Simulation summary

[r²SCAN] H interstitial in amorphous In-Sn-O (In:Sn = 9:1), 153-atom sample no. 1, Fermi level at the conduction band minimum, against ½H2 (remark: a learned potential made the glass; the activation energy is too high, to judge by measurements on In-Ga-Zn oxides): combined formation (lowest) and long-range migration energy, E_f + Eb, in the +1 charge state = -0.48 eV
[HSE06 (relaxed in HSE06)] H interstitial in amorphous In-Si-O (In:Si = 5:1), 155-atom sample no. 2, Fermi level at the conduction band minimum, against ½H2 (remark: a learned potential made the glass; the activation energy is too high, to judge by measurements on In-Ga-Zn oxides): combined formation (lowest) and long-range migration energy, E_f + Eb, in the +1 charge state = -0.14 eV
[HISS] interstitial hydrogen in amorphous indium gallium zinc oxide (In:Ga:Zn = 2:2:1), 168-atom sample no. 2, Fermi level at the conduction band minimum, against ½H2 (remark: a learned potential made the glass; the activation energy is too high, to judge by measurements): combined formation (lowest) and long-range migration energy, E_f + Eb, in the +1 charge state = 0.63 eV
[r²SCAN] H interstitial in amorphous Sn-Zn-O (Sn:Zn = 1:2), 154-atom sample no. 4, Fermi level at the conduction band minimum, against ½H2 (remark: a learned potential made the glass; the activation energy is too high, to judge by measurements on In-Ga-Zn oxides): combined formation (lowest) and long-range migration energy, E_f + Eb, in the +1 charge state = -0.22 eV
[HSE06 (relaxed in HSE06)] H interstitial in amorphous Sn-Zn-O (Sn:Zn = 1:1), 155-atom sample no. 6, Fermi level at the conduction band minimum, against ½H2 (remark: a learned potential made the glass; the activation energy is too high, to judge by measurements on In-Ga-Zn oxides): combined formation (lowest) and long-range migration energy, E_f + Eb, in the +1 charge state = 0.06 eV
[r²SCAN] interstitial hydrogen in amorphous indium tungsten zinc oxide (In:W:Zn = 3:1:2), 155-atom sample no. 1, Fermi level at the conduction band minimum, against ½H2 (remark: a learned potential made the glass; the activation energy is too high, to judge by measurements on In-Ga-Zn oxides): combined formation (lowest) and long-range migration energy, E_f + Eb, in the +1 charge state = 0.43 eV